## am-InGaZnO4, O atom (bonded to 2 In and 1 Zn; 2.78 Å from the defect) at interstitial H (charge -1; as H on metal; nearest metals Ga at 1.6 Å, Zn at 1.7 Å, In at 2.9 Å, Zn at 3.0 Å and Zn at 3.5 Å)
HSE06 on r2SCAN geometries results
remark: such values missed their lab check; a learned potential made the glass; usually not the lowest form at this charge; includes a lasting rearrangement of the glass
electric quadrupole coupling constant C_Q of the O-17 nucleus: 5.73 MHz

## a-In–Ga–Zn–O with cation ratio In:Ga:Zn = 1:3:2, O atom (bonded to 2 Ga and 1 Zn at 1.85 to 2.04 Å) (the lower in coupling of 2 such), pristine, quenched model 7
HSE06 on r2SCAN geometries results
remark: such values missed their lab check; a learned potential made the glass
electric quadrupole coupling constant C_Q of the O-17 nucleus: 4.27 MHz

## a-In–Ga–Zn–O with cation ratio In:Ga:Zn = 2:1:1, O atom (bonded to 2 In, 1 Ga and 1 Zn at 1.93 to 2.42 Å), pristine, quenched model 4
HSE06 on r2SCAN geometries results
remark: such values missed their lab check; a learned potential made the glass
electric quadrupole coupling constant C_Q of the O-17 nucleus: -2.11 MHz